DFT results

* PtSe₂ (platinum diselenide) (space group R3̄m): r2SCAN + spin-orbit coupling (remark: The undoped crystal's own electrons and holes change the coefficient by 10 μV/K or more up to 10¹⁹ per cm³ at 600 K and up to 10²⁰ at 900 K, and the second set's often at heavier doping and lower temperature too. Those values, of which some even have their sign reversed, hang on the gap, and on giving electrons and holes the same relaxation time. r2SCAN usually makes a gap too narrow. HSE06 gives these bands a gap of 0.76 eV) undoped Seebeck coefficient (300 K) -388 μV/K, undoped Seebeck coefficient (600 K) -244 μV/K, undoped Seebeck coefficient (900 K) -191 μV/K
* Hg5Te4Se (space group R3m): HSE06 + spin-orbit coupling undoped Seebeck coefficient (a, 300 K) 5 μV/K, undoped Seebeck coefficient (a, 600 K) -24 μV/K, undoped Seebeck coefficient (a, 900 K) -32 μV/K
* Ca₂BiF (space group P2₁/c): r2SCAN + spin-orbit coupling (remark: The undoped crystal's own electrons and holes change the coefficient by 10 μV/K or more up to 10¹⁸ per cm³ at 900 K, and the second set's often at heavier doping and lower temperature too. Those values hang on the gap, and on giving electrons and holes the same relaxation time. r2SCAN usually makes a gap too narrow) undoped Seebeck coefficient (600 K) 140 μV/K, undoped Seebeck coefficient (900 K) 121 μV/K
* Ba₂Pd(PO₄)₂ (space group C2/m): r2SCAN + spin-orbit coupling (remark: The holes are so heavy that they may hop rather than move in bands, which the calculation assumes) undoped Seebeck coefficient (best conducting, 900 K) -474 μV/K, undoped Seebeck coefficient (second, 900 K) 162 μV/K, undoped Seebeck coefficient (third, 900 K) 107 μV/K
* In₂Te₃ (indium(III) telluride) (space group Cc): HSE06 + spin-orbit coupling undoped Seebeck coefficient (600 K) -501 μV/K, undoped Seebeck coefficient (900 K) -334 μV/K
* Sn₂Te₅ (space group C2/m): HSE06 + spin-orbit coupling undoped Seebeck coefficient (300 K) 136 μV/K, undoped Seebeck coefficient (600 K) 95 μV/K, undoped Seebeck coefficient (900 K) 82 μV/K
* TlLuS₂ (space group R3̄m): HSE06 + spin-orbit coupling undoped Seebeck coefficient (a, 900 K) 16 μV/K, undoped Seebeck coefficient (c, 900 K) 508 μV/K
* HgCdS₂ (space group P3m1): r2SCAN + spin-orbit coupling (remark: The undoped crystal's own electrons and holes change the coefficient by 10 μV/K or more up to 10¹⁸ per cm³ at 600 K and up to 10¹⁹ at 900 K, and the second set's often at heavier doping and lower temperature too. Those values, of which some even have their sign reversed, hang on the gap, and on giving electrons and holes the same relaxation time. r2SCAN usually makes a gap too narrow. HSE06 gives these bands a gap of 1.17 eV) undoped Seebeck coefficient (a, 600 K) -385 μV/K, undoped Seebeck coefficient (a, 900 K) -246 μV/K, undoped Seebeck coefficient (c, 600 K) -428 μV/K, undoped Seebeck coefficient (c, 900 K) -284 μV/K